Computed values

Calculations on Br1 Cl1 In2 (Amm2, orthorhombic) with an optimally tuned hybrid (PBE-based, with a spin-orbit correction) yield a calculated direct–fundamental bandgap difference (optimally tuned hybrid functional) of 0.40 eV.

With r2SCAN+rVV10, we obtain for orthorhombic SrZnO2(101) on a cubic InSb(100) substrate a work of separation (WoS) of 0.937 J m-2, a shortest film–substrate distance of 2.17 Å and an interface dipole of -1.54 eV.

In the lab, PdO2 (rutile, P42/mnm) shows a density of 7.44 g/cm³ (powder, pycnometric). With r2SCAN, we obtain for palladium dioxide (Pnnm, orthorhombic) a volumetric mass density of 7.33 g/cm^3 and a cohesive energy (E_coh) of 3.71 eV/atom.

With r2SCAN+rVV10, we obtain for a CuAu(101)/MgTiO3(10−14) (ilmenite structure) stack (remark: this method failed a lab check: a work of adhesion's change between two substrates) an interfacial cleavage energy of 0.780 J m-2, a work of adhesion (lesser of the work of separation and twice the metal surface energy) of 0.775 J m-2 and a Young contact angle θ_Y of 117 degrees.

Calculations on C4 Ta5 Ti3 (P3m1, trigonal) (no spin) with r2SCAN yield a calculated energy gap of 0.00 eV.

Calculations on P-3m1 MgO2H2(0001) on Fm-3m ZrO2(111) with r2SCAN+rVV10 yield a work of separation (WoS) of 0.409 J m-2, a shortest film–substrate distance of 1.87 Å and an interface dipole of -0.604 eV.

Calculations on Be1 Ca2 N2 (I4/mmm, tetragonal) with r2SCAN yield a modulus of elasticity in shear of 44 GPa and an E of 113 GPa.

With r2SCAN+rVV10, we obtain for body-centered cubic Li(100) on a cubic Laves phase MgCu2(100) substrate a work of separation (WoS) of 1.94 J m-2, a shortest film–substrate distance of 2.56 Å and a work function difference (Li minus MgCu2) of -1.24 eV.

With r2SCAN, we obtain for CaSnO3 (Pnma) a formation energy per atom of -2.50 eV/atom.

Calculations on PbTiO3/KNb0.5Sb0.5O3, coherently strained to (001)-oriented KNb0.5Sb0.5O3 with a dielectric-dependent hybrid with spin–orbit coupling yield a VBO (PbTiO3 − KNb0.5Sb0.5O3) of 1.43 eV, a calculated energy gap of PbTiO3 of 2.38 eV and a calculated energy gap of KNb0.5Sb0.5O3 of 4.53 eV.

With r2SCAN+rVV10, we obtain for R-3c Ni3C(01-12) on I41/a SrWO4(101) a shortest film–substrate distance of 1.91 Å and an interface dipole of 2.43 eV.

With r2SCAN+rVV10, we obtain for Fm-3m InTe(100) on P6/mmm ZrB2(10-11) a work of separation (WoS) of 1.49 J m-2, a shortest film–substrate distance of 2.27 Å and a work function difference (InTe minus ZrB2) of 0.312 eV.

With r2SCAN+rVV10 with HSE06 band edges, we obtain for P-3m1 SnS2(0001) on F-43m GaP(111)B a VBO (SnS2 − GaP) of -1.89 eV and a CBO (SnS2 − GaP) of -1.82 eV.

Calculations on Imm2 Cu2GeTe3(121) on P63/mmc Na3Sb(10-10) with r2SCAN+rVV10 (remark: this method failed a lab check: work of separation) yield a work of separation (WoS) of 0.783 J m-2.

Calculations on α-CaF2(111) on a M-fergusonite PrNbO4(110) substrate, coincidence cell 2 with r2SCAN+rVV10 yield a work of separation (WoS) of 0.734 J m-2, a shortest film–substrate distance of 2.39 Å and an interface dipole of 0.622 eV.

Calculations on Mg on CdSe(10-10) with r2SCAN yield an interfacial energy of -1.39 J m-2.

Calculations on cubic MgSe2(110) on a hexagonal MoTe2(0001) substrate with r2SCAN+rVV10 yield a work of separation (WoS) of 0.311 J m-2, a shortest film–substrate distance of 2.89 Å and an interface dipole of 0.344 eV.

With r2SCAN, we obtain for O1 Sn2 Zr6 (Fm-3m, cubic) a volumetric mass density of 7.35 g/cm^3, a cohesive energy (E_coh) of 5.73 eV/atom and a D(E_F) of 1.042 per eV per atom.

Calculations on cubic CeO2(110) on a rhombohedral BiAlO3(11-20) substrate with r2SCAN+rVV10 yield a shortest film–substrate distance of 2.14 Å.

With r2SCAN+rVV10 with HSE06 band edges, we obtain for cubic BaF2(111)/orthorhombic AlGaN2(100) [wurtzite (11-20)] a VBO (BaF2 − AlGaN2) of -4.58 eV and a CBO (BaF2 − AlGaN2) of -0.132 eV.

Calculations on cubic CaS(100) contacted by cubic ScPt3(100), coincidence cell 2 with r2SCAN+rVV10 with HSE06 band edges (remark: this method failed a lab check: a barrier's change between two metals on one substrate) yield an n-type SBH of 1.29 eV and a p-type SBH of 2.10 eV.

With r2SCAN+rVV10, we obtain for hexagonal TaS2(0001) on a cubic SrSe(100) substrate a shortest film–substrate distance of 3.17 Å and an interface dipole of 1.39 eV.

With r2SCAN, we obtain for Ba on Si(001) an interfacial energy of -0.458 J m-2.

With r2SCAN+rVV10, we obtain for cubic Ir(110) on a hexagonal NbSi2(10-10) substrate, coincidence cell 2 a work of separation (WoS) of 6.87 J m-2, a shortest film–substrate distance of 2.41 Å and a work function difference (Ir minus NbSi2) of 0.222 eV.

With a dielectric-dependent hybrid with spin–orbit coupling, we obtain for β-Ga2O3/β-AlGaO3, coherently strained to (−201)-oriented β-Al0.5Ga1.5O3 (remark: this method failed a lab check: barrier for holes) a VBO (β-Ga2O3 − β-AlGaO3) of 0.196 eV.

With r2SCAN+rVV10 with HSE06 band edges, we obtain for t-ZrO2(101)/monoclinic V2O5(001) a VBO (ZrO2 − V2O5) of 1.47 eV and a CBO (ZrO2 − V2O5) of 4.33 eV.

Experiment gives ZrSi (phase not stated) a formation enthalpy of -155 kJ/mol (298 K). With r2SCAN, we obtain for beta-ZrSi (Cmcm) a formation energy per atom of -0.98 eV/atom.

With r2SCAN+rVV10 with HSE06 band edges, we obtain for Cmcm NbB(010) on P63mc AlN(10-10) (remark: this method failed a lab check: a barrier's change between two metals on one substrate) an n-type SBH of 2.05 eV and a p-type SBH of 3.59 eV.

Calculations on P-3m1 MgBr2(0001) on Immm Sr2PdO3(101) with r2SCAN+rVV10 yield a work of separation (WoS) of 0.284 J m-2, a shortest film–substrate distance of 3.29 Å and an interface dipole of 0.0653 eV.

With r2SCAN+rVV10 with HSE06 band edges, we obtain for orthorhombic LaScO3(100)/orthorhombic perovskite YScO3(001) a VBO (LaScO3 − YScO3) of -0.261 eV and a CBO (LaScO3 − YScO3) of -0.725 eV.

With r2SCAN+rVV10, we obtain for P63/mmc Co(0001) on F-43m AlSb(100), fit 4 a shortest film–substrate distance of 2.40 Å and an interface dipole of -0.103 eV.

With r2SCAN with HSE06 band edges, we obtain for Ru2Si on InAlP2(110) (remark: this method failed a lab check: a barrier's change between two contacts on one III–V crystal; this method failed a lab check: a barrier's change between two nitrides or other such compounds on Si or Ge) an n-type SBH of 0.931 eV and a p-type SBH of 1.30 eV.